{"compound": "Si-I", "system": "Cd_Si, charge -1, spin 1/2, about Cs symmetry, nucleus: Si with 4 Si at 2.36 Å, 3.72 Å from the atom with the most spin, mean of 2 alike", "method": "DD-PBE0 on HSE06 geometries", "remark": "sensitive to the k-mesh", "N↑ − N↓ in the atom's Voronoi cell [electrons]": 0.034}
{"compound": "3C-SiC", "space_group": "F-43m, no. 216", "system": "B_Si, 3C polytype, charge 0, spin 1/2, about C3v symmetry, nucleus: C with 3 Si at 1.86 Å, with the most spin", "method": "r2SCAN on HSE06 geometries", "N↑ − N↓ in the atom's Voronoi cell [electrons]": 0.569}